Calculated properties

According to LAK ΔSCF on r²SCAN geometries, an O atom (neighbours Zn at 1.86 Å (which has 3 O), Zn at 1.95 Å (4 O), Zn at 2.02 Å (4 O), Zn at 2.12 Å (5 O); 2.69 Å from the defect) at an O vacancy (charge +2; the missing O was bonded to 1 In and 3 Zn; nearest metals Zn at 2.2 Å, Zn at 2.4 Å, Zn at 2.4 Å, In at 2.6 Å and Zn at 3.1 Å) in amorphous In-Zn oxide (In:Zn = 1:3) (remark: not checked against measurements; a learned potential made the glass; without the cell's charged background, about 0.2 eV higher per unit of positive charge) has a core-level O 1s binding-energy shift (relative to its element's mean in the defect-free film) of 0.11 eV.

At the binary-encounter-Bethe (BEB) theory on Hartree-Fock orbitals with an ωB97M-V threshold level, gaseous HfEt (name: ethylhafnium) (remark: not checked against measurements; its ionization threshold is unsure) shows an electron-impact ionization rate coefficient (Maxwellian electrons, kT = 2 eV) of 2.8e-15 m³/s and an electron-impact ionization rate coefficient (Maxwellian electrons, kT = 3 eV) of 1.1e-14 m³/s.

At the r²SCAN level, W_Hf–Si_Hf in monoclinic HfO₂ (M_tot = 1 μ_B at q = +1, M_tot = 2 μ_B at q = 0, metastable state at q = 0) (remark: such values missed their lab check) shows a relaxation energy (charge +1, from the geometry of charge 0) of 0.89 eV, a Huang Rhys factor (charge +1, from the geometry of charge 0) of 18, an effective phonon energy (charge +1, along the +1/0 configuration coordinate) of 41 meV, a relaxation energy (charge 0, from the geometry of charge +1) of 0.88 eV, a Huang Rhys factor (charge 0, from the geometry of charge +1) of 18 and an effective phonon energy (charge 0, along the +1/0 configuration coordinate) of 40 meV.

According to PBEsol ΔSCF on HSE06 geometries, an In atom (bonded to 5 O at 2.09 to 2.17 Å and 1 F at 2.21 Å; bonded to the added F; 4.4 Å into the amorphous InGaZnO4 from the interface) at an O vacancy with added H and F (charge +2; 2.9 Å into the amorphous InGaZnO4 from the interface) in a stack of a-SiO₂-coated a-InGaZnO₄ (remark: atoms' shifts narrowly missed their lab check; one small model of the interface; includes a wider rearrangement of the stack) has a core-level In 3d binding-energy shift (relative to the same atom without the defect) of 0.48 eV, an initial-state part of the In 3d shift (relative to the same atom without the defect) of 0.48 eV and a final-state (screening) part of the In 3d shift (relative to the same atom without the defect) of 0.00 eV.

According to RPBE//rev-vdW-DF2, the reaction CH3CH(CH3)OH* → CH3CH(CH3)O* + H* on Ru(0001) precovered with 1.9 (MeCp) per nm² (1.59 nm² cell) (remark: the reactant is unbound in this method, so this means little) has an activation barrier from the adsorbed reactant of 0.73 eV.

According to r²SCAN+rVV10//rev-vdW-DF2, the reaction Ir(C2H4)2(acac)(g) + 9/2 CH3OH(g) → Ir(s) + Hacac(g) + 9/2 HCHO(g) + 4 CH4(g) (Hacac: acetylacetone (enol), acac: acetylacetonate) (remark: this method missed its lab check, putting depositions too far uphill) has an electronic reaction energy of 0.39 eV, a reaction free energy with each gas at 1 bar (200 °C) of -2.89 eV, a reaction free energy with each gas at 1 bar (300 °C) of -3.44 eV and a reaction free energy with each gas at 1 bar (400 °C) of -3.98 eV.

At the RPBE on r²SCAN+rVV10 geometries level, a short-circuited RuAl/KNbO₃/RuAl (001) heterostructure with Ru-terminated RuAl and with KNbO₃ in the tetragonal P4mm phase (film of 16 cation layers, bottom termination NbO₂, top termination KO, CsCl-structure RuAl electrodes matched to the film lattice, ideal abrupt interfaces, single-domain, P directed away from the bottom interface) (remark: the same calculation in HSE06 missed its lab check; the electrode is strained by up to 5.8%; sensitive to the k-mesh; carriers spilled into the film in r2SCAN+rVV10, so barriers and fields reflect a pinned band edge, not the interface) shows an electron barrier (interface that the polarization points away from) of 0.36 eV, an electron barrier (interface that the polarization points toward) of -0.30 eV, a hole barrier (interface that the polarization points away from) of 1.28 eV and a hole barrier (interface that the polarization points toward) of 1.93 eV.

At the r²SCAN+rVV10 level, one H2O molecule in amorphous As2Se3 (at one cell's bottleneck, centred 2.18 Å from the nearest atom of the undisturbed glass, closest contact H to Se 2.28 Å) (remark: a learned potential made the glass) shows a length of the hop over the barrier of 2.8 Å, a largest net move of an atom of the glass in the hop over the barrier of 1.0 Å, a barrier of that single hop from its shallower side (at coarser settings) of 0.09 eV and a barrier of that single hop from its deeper side (at coarser settings) of 0.24 eV.

According to r²SCAN on rescaled RPBE geometries, the Pᵢ defect in hexagonal Co (No. 194) (ferromagnetic state, energetically preferred site, 8-fold Co-coordinated P, PH₃ as P source and H₂ as by-product) (remark: not checked against measurements; this functional tends to overestimate metals' moments) has a solution energy (without zero-point energy) of 2.26 eV and a solution energy (with zero-point energy from RPBE) of 2.09 eV.

According to r²SCAN ΔSCF on r²SCAN+rVV10 geometries, a surface O atom (bonded to Zn, and to Zr of the adsorbate; 0.6 Å above the adsorbate-free surface's top heavy atom) beside the adsorbed product of the step O-H* + ZrCp(NMe2)3 → O-Zr(C5H5)(NMe2)2* + HNMe2 on hydroxylated wurtzite ZnO(0001), with 5.6 bridging OH per nm² (coverage 0.92 per nm²) (remark: its lab check passed, but had no case like this; the slab has an unscreened polarization field; the slab's own field lowers the top's lines by roughly 0.2 eV against the substrate's; the product may have lower forms) has a core-level O 1s binding energy (from the vacuum level of the adsorbate-free surface, calibrated to one measured line) of 532.33 eV, a core-level O 1s binding-energy shift (relative to the substrate's own line) of -0.95 eV and an initial-state part of the O 1s shift (relative to the substrate's own line) of -1.00 eV.

According to HSE06, the Sr_Si defect in zircon (ZrSiO₄) (remark: this charge state isn't settled) has a distance from the Sr atom to its nearest neighbour, O (charge 0) of 2.19 Å, a displacement of the Sr atom from the lattice site (charge 0) of 0.80 Å, a distance from the Sr atom to its nearest neighbour, O (charge -2) of 2.15 Å and a displacement of the Sr atom from the lattice site (charge -2) of 0.87 Å.

At the r²SCAN on HSE06 geometries level, Hf_Ge–Al_Ge in alpha-quartz GeO₂ (charge 0, spin 1/2, about C1 symmetry, nucleus: Hf with 4 O at 1.91 to 2.03 Å, part of the defect, 2.03 Å from the atom with the most spin) (remark: HSE06, which gave the structure, may spread the hole too far; the isotropic part lacks core polarization) shows an isotropic ¹⁷⁷Hf hyperfine coupling a of -23.0 MHz and an axial ¹⁷⁷Hf hyperfine coupling b (A∥ = a + 2b) of 4.51 MHz.

According to PBEsol, the band of the rock of SiH3 bonded to Si (mixed with the motion of the slab's own bonds; 4 modes per cell) at the reacting site after the step Si2H6(g) → SiH3* + SiH3* (at the two atoms of one dimer (bare Si and bare Si)) on Si(001)-(2×1):H surface (termination intact outside the sites involved) (in-plane cell area of 2.4 nm²) (remark: not checked against measurements; the product may have lower forms) has an infrared intensity (per cell, field normal to the surface) of 0.8 km/mol.

According to PBEsol ΔSCF on r²SCAN+rVV10 geometries, a Ta atom (in Cl3Ta; bonded to 3 Cl, and to 3 N of the surface) of the adsorbed product of the step N-TaCl4* + H → N-TaCl3* + HCl (earlier: TaCl5 binds at N-H and loses Cl as HCl) on θ-TaN(0001), with a full layer of NH in the places of the next N (coverage = 1.12/nm2) (remark: not checked against measurements; an idealized termination; the program warned about the relaxation's electronic state; the slab is probably too thin, so it may be 0.4 eV off; the product may have lower forms; less sure for a transition metal in a compound) has a core-level Ta 4f7/2 binding-energy shift (relative to Ta bonded to 5 Cl in gaseous TaCl5, after adding the adsorbate-free surface's work function) of -6.31 eV.

At the HISS level, the Wᵢ defect in alpha-Al₂O₃ (No. 167) (M_tot = 1 μ_B at q = +5, M_tot = 0 μ_B at q = +4) (remark: one charge is never the lowest (negative U); the same atoms are lower as another defect; it has rearranged away from the named sites; a lower electronic state was found; an unsure charge correction; such values missed their lab check) shows a vertical emission energy if radiative (electron capture at charge +5) of 4.39 eV, a vertical photoionization energy (electron release from charge +4) of 8.11 eV, a vertical emission energy if radiative (hole capture at charge +4) of 1.34 eV and a vertical photoionization energy (hole release from charge +5) of 5.05 eV.

At the r²SCAN on r²SCAN+rVV10 geometries level, a surface Pt atom (bonded to 9 Pt, and to C and W of the adsorbate; 0.1 Å above the adsorbate-free surface's top heavy atom) beside the adsorbed product of the step W(CO)6 → W(CO)5* + CO* on bare (111)-oriented platinum surface (coverage = 0.94/nm2) (remark: the program warned about the relaxation's electronic state; the product may have lower forms) shows a Bader charge of Pt (ground state) of -0.11 e and a Bader charge of Pt (with the core hole, counting its charge) of -0.05 e.